Simulation summary

| compound | space group | case | theory | remark | ²⁹Si principal hyperfine coupling constant (smallest in magnitude) [MHz] | median-magnitude eigenvalue of A(²⁹Si) [MHz] | ²⁹Si principal hyperfine coupling constant of largest magnitude [MHz] |
|---|---|---|---|---|---|---|---|
| diamond cubic silicon | - | Znᵢ center, charge +1, spin 1/2, about Td symmetry, nucleus: Si with 4 Si at 2.35 to 2.36 Å, 4.72 Å from the atom with the most spin, mean of 4 alike | HSE06 | probably depends on the cell's size; the isotropic part lacks core polarization | -14.2 | -14.2 | -14.9 |
| 4H-SiC | P63mc | interstitial Si, 4H polytype, charge -1, spin 1/2, about C1 symmetry, nucleus: Si with 4 C at 1.82 to 1.91 Å and 1 Si at 2.48 Å, 2.48 Å from the atom with the most spin | HSE06 | this charge is never the stable one; the isotropic part lacks core polarization | -20.4 | -20.7 | -21.3 |
| alpha-quartz silica | - | Sn_Si–V_O center, charge +1, spin 1/2, about C1 symmetry, nucleus: Si with 4 O at 1.58 to 1.81 Å, part of the defect, 4.13 Å from the atom with the most spin | HSE06 | this charge is never the stable one; the isotropic part lacks core polarization | -0.16 | 0.77 | 0.78 |
| β-silicon nitride | P6₃/m | Nᵢ center, charge -2, spin 1/2, about C1 symmetry, nucleus: Si with 5 N at 1.75 to 1.89 Å, 1.83 Å from the atom with the most spin | HSE06 | this charge is never the stable one; the isotropic part lacks core polarization | 6.40 | 14.0 | 14.7 |